ordered TlSn0.5Ge0.5I3 [P4mm]; r2SCAN+rVV10; field gradient Vzz (Tl): 2.59 ×10²¹ V/m²; field gradient's asymmetry (Tl): 0.24; field gradient Vzz (Sn): -3.34 ×10²¹ V/m²; field gradient's asymmetry (Sn): 0.00; field gradient Vzz (Ge): -5.29 ×10²¹ V/m²; field gradient's asymmetry (Ge): 0.00